{"formula": "(001)-oriented Ti2MoIn surface", "sg": "P4/mmm", "xc": "RPBE", "CO adsorption energy (RPBE) [eV]": -2.786}
{"formula": "VB3", "sg": "C2/m", "case": "(111) surface", "xc": "RPBE", "CO adsorption energy (RPBE) [eV]": -0.996}